Task: estimate the rev-vdW-DF2 result for CHCCHCHCCH adsorbed on Mo(111).
Answer: smallest bond length between C of the adsorbate and Mo of the surface 2.22 Å and maximum C-C bond length within the adsorbate 1.48 Å